Simulation summary

[DFT (r2SCAN)] hexagonal Mn3N (P6_322): misfit strain for the best simple symmetry-preserving match to Ni(111) = 0.2 %